DFT results

Calculations on Cu3Zn2 (Fdd2) with r²SCAN yield a calculated band gap of 0.00 eV. With HSE, we obtain for Sr4UN4 (C2/m) a calculated band gap of 0.00 eV. Calculations on O4PPbTl (P21/m) with HSE yield a calculated band gap of 4.26 eV. Calculations on Na3S6Ti2U (C2/m) with HSE yield a calculated band gap of 0.96 eV. With HSE, we obtain for AlHO4Sr3 (I4/mcm) a calculated band gap of 6.05 eV. As measured, GaSe (phase not stated) has a band gap of 2.05 eV (298 K). Calculations on GaSe (gallium monoselenide) (C2/m) with HSE yield a calculated band gap of 2.16 eV. Calculations on hexagonal BiRb3 with HSE yield a calculated band gap of 0.29 eV. Calculations on BaO24Sr7Ti8 (Pm-3m) with HSE yield a calculated band gap of 3.32 eV. Calculations on CdCs2S4Zr (Fddd) with HSE yield a calculated band gap of 3.95 eV. Calculations on mullite-type Mn2O5Sm with HSE (remark: 4f levels left out) yield a calculated band gap of 3.10 eV. With GW (G0W0@r2SCAN), we obtain for O2SnSr (Pmmn) a calculated band gap of 2.39 eV. With HSE, we obtain for BaCu2EuF2Te2 (P4mm) a calculated band gap of 2.09 eV. With HSE, we obtain for AgHgS2Tl (C2/m) a calculated band gap of 1.04 eV. Calculations on AgCuF3 (P21/c) with HSE yield a calculated band gap of 3.31 eV. When Ca3Si4 (P63/m) is measured, the band gap is 0.63 eV (indirect; film composition close to Ca3Si4). With HSE, we obtain for Ca3Si4 (P63/m) a calculated band gap of 0.72 eV. Calculations on CsH2PO2 (caesium hypophosphite) (Pnma) with HSE yield a calculated band gap of 6.75 eV.